DFT results

When Sc4P3S (Cmmm) is calculated with DFT (r2SCAN), the wavenumber of the lowest-lying optical phonon at the Brillouin zone centre (negative if imaginary) is 151.0 1/cm. When Cu₂LaCaAs₂ (No. 164) is calculated with PET-OMat-S (machine-learned potential), the elastic modulus C44 is 41.47 GPa, the Poisson's ratio (Hill) is 0.239, the polycrystalline longitudinal sound velocity is 4.686 km/s, the transverse elastic wave velocity in the polycrystal is 2.745 km/s and the θD from elastic constants is 328.5 K. When SnNiCu₂O₄ (No. 10) is calculated with PET-OMat-S (machine-learned potential), the wavenumber of the lowest-lying optical phonon at the Brillouin zone centre (negative if imaginary) is 20.99 1/cm. We ran r2SCAN0 on TiSi2C3 (P3m1) (at 5 GPa) and found that its theoretical Eg^dir is 2.912 eV. We ran DFT (PBEsol) on InLa₇ (No. 225) and found that its volume is 31.9 Å^3/atom. We ran DFT (r2SCAN) on SrThCl6 (R-3) (+1.5% shear strain between [11-20] and [0001]) and found that its wavenumber of the lowest-lying optical phonon at the Brillouin zone centre (negative if imaginary) is 51.34 1/cm, its ε∞ (isotropic average) is 2.764 and its long-wavelength refractive index n∞ averaged over polarisation directions is 1.663. We ran r2SCAN+D3(BJ)-ATM on PdVGeSi (No. 31) (on the lattice of HfPdGeSi) and found that its DOS within ~0.2 eV of EF is 0.755 states/eV per atom, its spin polarisation near the Fermi level is 10.25 % and its largest atomic spin magnetic moment is 1.859 Bohr magnetons. We ran DFT (PBEsol) on ScGaInAsS₃ (No. 8) and found that its B0 is 26 GPa. When BaSrPb4Te6 (C2/m) (-1.2% uniaxial strain along [010]) is calculated with DFT (r2SCAN), the theoretical Eg^dir is 1.637 eV. When Sc2AlGaN4 (R3m) is calculated with PET-OMat-S (machine-learned potential), the wavenumber of the lowest-lying optical phonon at the Brillouin zone centre (negative if imaginary) is 102.7 1/cm. When Na₅H₄Cl (No. 71) is calculated with hybrid DFT (HSE06), the θD from elastic constants is 428.6 K. When SrSiTeO₆ (No. 188) is calculated with DFT (PBEsol), the B0 is 116 GPa. When SnCu₄GeS₆ (No. 8) (+3% biaxial strain in the (100) plane) is calculated with DFT (PBEsol) (remark: doubtful), the minimum first-shell distance around S is 2.268 angstrom. When MgHN (Ama2) is calculated with DFT (r2SCAN), the theoretical Eg^dir is 3.236 eV. When In2AlP2As (Cm) is calculated with DFT (r2SCAN), the ε∞ (isotropic average) is 9.295 and the long-wavelength refractive index n∞ averaged over polarisation directions is 3.049. When VClBr₃ (No. 31) (at 3 GPa) is calculated with LDA+U, the magnetization M is 0.20 Bohr magnetons per atom. When GeSb₃ (No. 166) is calculated with DFT (r2SCAN), the formation energy is 0.11 eV per atom. We ran DFT (PBEsol) on GaAlNa₂S₄ (No. 82) and found that its harmonic average of the effective mass of holes over crystal directions is 0.692 m_e, its G_VRH is 11.42 GPa, its VRH Young's modulus is 30.98 GPa, its elastic modulus C11 is 80.66 GPa and its elastic modulus C12 is 29.27 GPa. When Ti₂Si₃C₅ (No. 160) is calculated with DD-RSH-CAM, the theoretical Eg^dir is 2.235 eV. We ran DFT (PBEsol) on W₃Ti₂ (No. 166) (+2% biaxial strain in the (0001) plane) and found that its DOS within ~0.2 eV of EF is 1.177 states/eV per atom, its energy relative to the unstrained structure is 12.69 meV/atom and its average of the two in-plane principal stresses (tension taken as positive) is 6.390 GPa. When InCsBr₂ (No. 166) (+1.5% biaxial strain in the (0001) plane) is calculated with DFT (r2SCAN), the out-of-plane strain normal to (0001) is -2.388 %. When GaInCu₂O₄ (No. 51) is calculated with DFT (PBEsol) (remark: doubtful), the harmonic average of the effective mass of holes over crystal directions is 2.817 m_e. We ran DFT (LDA) on ZnHg₂Mg₃S₆ (No. 156) and found that its electron effective mass m* is 0.13 m_e. When Sc3AlO (P63/mmc) is calculated with rev-vdW-DF2, the volume is 16.9 Å^3/atom.